Calculated properties

| Compound | Functional | Result |
|---|---|---|
| C15 NdPt2 (110)/tetragonal InGaP2 (112) [zincblende (110)] junction | r²SCAN+rVV10 | minimum interfacial distance 2.30 Å; interface dipole potential step ΔV -0.483 eV |
| orthorhombic ScGe (001)/rhombohedral Sb2TeSe2 (0001) junction | r²SCAN+rVV10 | minimum interfacial distance 2.67 Å |